Calculated properties

## Pt2PdIn (space group P21/m)
r2SCAN meta-GGA results
CIELAB lightness L*: 81
CIELAB a*: 2
color parameter b*: 4
C*ab: 4